Al3NAs2 (space group I-4m2), (001) biaxial strain, ε = +1.5%
functional: PBEsol
remark: without LO-TO splitting
highest Γ-point phonon frequency: 472 cm^-1

aluminum vanadate (space group Cmcm)
functional: TM
V/N: 10.7 Å³ per atom